DFT results

FeNi (space group Pm-3m) / DFT (LDA) / DOS within ~0.2 eV of EF: 1.640 states/eV per atom / Fermi velocity averaged over the Fermi surface: 2.515 10⁵ m/s / spin polarization ratio near the Fermi energy: -79.62 % / largest on-site spin moment: 2.664 μB [lab value: Fe0.5Ni0.5 (alloy, Fm-3m): ordered moment = 2.6 μB (for Fe, neutron diffraction and magnetometry)]
Cu2BiAlSe4 (space group I-42m) / mBJ / electron effective mass: 0.69 m_0
CH8N4O4S (space group P-1), at 1 GPa / HSE06+D3(BJ) / electron effective mass: 4.62 m_0
In6GaN7 (space group R3) / hybrid DFT (HSE06) / calculated min. direct gap: 0.780 eV
ordered Cd0.5Zn0.5S0.25Se0.75 (space group R3m) / Stillinger-Weber (force field) / incompressibility: 65 GPa
Zr3Ru2Pt (space group P4/mmm) / r2SCAN-L (remark: doubtful) / DOS within ~0.2 eV of EF: 0.653 states/eV per atom
indium gallium zinc oxide (InGaZnO4) (space group R3m) / MS2 / directional harmonic mean hole mass ⟨1/mh*⟩⁻¹: 1.061 m_0
MoCoGaC (space group P-3m1) / DFT (PBEsol) / atomic volume: 12 Å^3/atom
LiNbO3-type zinc tin trioxide (space group R3c) / hybrid DFT (HSE06) / calculated min. direct gap: 3.151 eV [lab value: band gap = 3.4 eV]
cubic perovskite BaNbO3, +1% biaxial (111) strain at constant perpendicular cell length / hybrid DFT (HSE06) / calculated energy gap: 0.0 eV
Pd2C (space group I4/mcm) / PET-MAD-S 1.6 (machine-learned potential) / enthalpy of formation: 0.9 eV atom⁻¹
Ag6Si (space group R-3m) / DFT (r2SCAN) / atomic volume: 17 Å^3/atom
ZrMoCrN3 (space group Imm2) / PET-OMat-S (machine-learned potential) / lowest zone-centre optic mode frequency (negative when imaginary): -265.2 cm^-1
fcc Ar (space group Fm-3m), +1.6% biaxial strain in the (111) plane / r2SCAN+D3(BJ) / atomic volume: 38 Å^3/atom
Cu2ZnSiSe2Te2 (space group C2) / hybrid DFT (HSE06) / atomic volume: 24 Å^3/atom
K7Ag5Sb4O16 (space group P2) / SevenNet-0 (machine-learned potential) / enthalpy of formation: -1.3 eV atom⁻¹